Simulation summary

## BiMgO<sub>6</sub>Rh<sub>2</sub> [R3, rhombohedral], C replacing O (3-fold site), 1 out of 24
r2SCAN+rVV10 results
DOS within ~0.4 eV of E<sub>F</sub>: 0.257 states/eV per atom

## Ge<sub>3</sub>Hf<sub>5</sub> [P6<sub>3</sub>/mcm, hexagonal], Mg replacing Hf (15-fold site), 1 out of 20
GGA-PBEsol results
DOS within ~0.4 eV of E<sub>F</sub>: 0.484 states/eV per atom

## OY<sub>3</sub> [P6<sub>3</sub>22, hexagonal], neutral Y interstitial, calculated in a cell of 24 atoms
r2SCAN+D3(BJ) results
DOS within ~0.4 eV of E<sub>F</sub>: 0.887 states/eV per atom

## MoV<sub>5</sub> [P-3m1, trigonal], Nb replacing vanadium (site 1 of 3), 1 out of 30
r²SCAN results
DOS within ~0.4 eV of E<sub>F</sub>: 1.339 states/eV per atom

## Mo<sub>3</sub>Ti<sub>5</sub> [Pmm2, orthorhombic], neutral Mo on the Ti site (site 4 of 4), calculated in a cell of 32 atoms
r²SCAN results
DOS within ~0.4 eV of E<sub>F</sub>: 1.325 states/eV per atom

## V3CoGaSe8 [R3m], neutral Se vacancy (next to 1 Ga and 3 V), 26-atom cell
r²SCAN results
DOS within ~0.4 eV of E<sub>F</sub>: 0.300 states/eV per atom
electron spin polarization in an energy window around E<sub>F</sub>: 74.21 %
net spin magnetic moment per cell: 10 μ_B
maximum atom-resolved spin moment: 1.785 μ_B

## BaGeSi [P2/c, monoclinic]
HSE results
DOS within ~0.4 eV of E<sub>F</sub>: 0.156 states/eV per atom

## Al<sub>3</sub>Ga<sub>2</sub>N<sub>3</sub>P<sub>2</sub> [R3m, rhombohedral], Ge replacing Al (next to 1 N), 1 out of 12
r²SCAN results
DOS within ~0.4 eV of E<sub>F</sub>: 0.090 states/eV per atom

## As<sub>8</sub>IrPd<sub>3</sub> [R-3, rhombohedral], Si replacing As (next to 1 As and 3 Pd), 1 out of 16
N12 results
DOS within ~0.4 eV of E<sub>F</sub>: 0.351 states/eV per atom

## SrZn3 [C2/m], Li substituting for Zn (site 3 of 3), 1 in 27
GAM results
DOS within ~0.4 eV of E<sub>F</sub>: 0.512 states/eV per atom

## PdTlYb [P31m, trigonal], In replacing Tl, 1 out of 9
GGA-PBEsol results
DOS within ~0.4 eV of E<sub>F</sub>: 3.850 states/eV per atom

## L12 Rh<sub>3</sub>Ti
WC results
DOS within ~0.4 eV of E<sub>F</sub>: 0.911 states/eV per atom

## C15 GdNi<sub>2</sub>, Ca replacing Gd, x_Ca = 25%
HSE results
DOS within ~0.4 eV of E<sub>F</sub>: 0.450 states/eV per atom
electron spin polarization in an energy window around E<sub>F</sub>: 46.80 %
net spin magnetic moment per cell: 20.31 μ_B
maximum atom-resolved spin moment: 7.380 μ_B

## YNi3Cu9 [P-1], Pt substituting for Cu (next to 10 Cu, 3 Ni and 1 Y), 1 in 18
r²SCAN results
DOS within ~0.4 eV of E<sub>F</sub>: 0.509 states/eV per atom

## orthorhombic AlPdY
optB88-vdW results
DOS within ~0.4 eV of E<sub>F</sub>: 0.529 states/eV per atom

## YMo2Si2C [P4/mmm], Ge substituting for Si, 1 in 16
SG4 results
DOS within ~0.4 eV of E<sub>F</sub>: 0.546 states/eV per atom

## Fe<sub>4</sub>Ga<sub>4</sub>Y<sub>3</sub> [I-43m, cubic]
DFT-LDA results
DOS within ~0.4 eV of E<sub>F</sub>: 1.031 states/eV per atom
electron spin polarization in an energy window around E<sub>F</sub>: -14.95 %
maximum atom-resolved spin moment: 0.659 μ_B

## TaPd5Al [P4/mmm], neutral Ta vacancy, 28-atom cell
GGA-PBEsol results
DOS within ~0.4 eV of E<sub>F</sub>: 0.353 states/eV per atom

## Zr3Pd4Ge2Si2 [C2/m], Ga substituting for Si, 1 in 6
HSE results
DOS within ~0.4 eV of E<sub>F</sub>: 0.272 states/eV per atom

## CaAuAgIn [F-43m], neutral In vacancy, 32-atom cell
r2SCAN+SOC results
DOS within ~0.4 eV of E<sub>F</sub>: 0.352 states/eV per atom

## Ni<sub>7</sub>Pd [Fm-3m, cubic], neutral Ni vacancy (next to 12 Ni), calculated in a cell of 32 atoms
HSE12s results
remark: doubtful: the run may have ended in a false, metastable or unconverged electronic or spin state
DOS within ~0.4 eV of E<sub>F</sub>: 0.292 states/eV per atom
electron spin polarization in an energy window around E<sub>F</sub>: -32.12 %
net spin magnetic moment per cell: 30.27 μ_B
maximum atom-resolved spin moment: 1.233 μ_B

## Rb2WF4Cl2 [C2/m], I substituting for Cl, 1 in 8
GGA-PBEsol results
DOS within ~0.4 eV of E<sub>F</sub>: 0.740 states/eV per atom

## Co<sub>4</sub>MnRu [Amm2, orthorhombic]
GGA-PBEsol results
remark: doubtful
DOS within ~0.4 eV of E<sub>F</sub>: 1.394 states/eV per atom
electron spin polarization in an energy window around E<sub>F</sub>: -5.30 %
maximum atom-resolved spin moment: 0.706 μ_B
alloy formation enthalpy from the Amm2 parent compounds MnRu<sub>5</sub> and MnCo<sub>5</sub>: 28.87 meV/atom

## AlGa<sub>3</sub>La<sub>3</sub> [P-1, triclinic]
r2SCAN+SOC results
DOS within ~0.4 eV of E<sub>F</sub>: 0.640 states/eV per atom